Computed values

## InAlPAs [Pmm2], +3% shear strain between [100] and [001]
PBEsol results
remark: doubtful
mean electron effective mass: 0.10 m_e

## GeSi2N4 [Pm, no. 6], -1.2% equibiaxial strain in (001)
GFN1-xTB (tight binding) results
mean electron effective mass: 0.92 m_e

## scandium orthotantalate [P-1, no. 2]
LAK results
mean electron effective mass: 1.64 m_e

## indium gallium selenide (In5GaSe6), two-dimensional (2D) nanosheet, in-plane strain: -0.75%, biaxial
GLLB-SC results
mean electron effective mass: 0.20 m_e

## In4TeSeS2 [R3m, no. 160], +2.25% shear deformation between [1-100] and [0001]
PBE+D3(BJ) results
remark: doubtful: the gap is so narrow that the bands may be inverted
mean electron effective mass: 0.09 m_e

## NbAsO5 [P4/nmm], -2% uniaxial strain along [110]
PBE results
mean electron effective mass: 0.50 m_e

## tantalum niobium oxide (TaNbO5) [Cm, no. 8], -0.75% equibiaxial strain in (001)
GLLB-SC results
mean electron effective mass: 1.00 m_e

## HInO2 [Pmn2_1, no. 31], (001) biaxial strain, ε∥ = -3.6%, ε⊥ = 0
PBEsol results
mean electron effective mass: 0.25 m_e

## Ge2SiN4 [Pm, no. 6], uniaxial [010] strain of +1%
PBE+D3(BJ) results
mean electron effective mass: 0.34 m_e

## Al3SbAs2 [P3m1, no. 156], -1.5% equibiaxial strain in (0001)
PBE results
mean electron effective mass: 0.10 m_e

## barium strontium zirconium oxide (BaSrZr2O6) [Cm, no. 8], at the lattice parameters of BaSrTi2O6
PBEsol results
mean electron effective mass: 0.53 m_e

## InAl3P2As2 [Pm, no. 6]
PBE results
mean electron effective mass: 0.34 m_e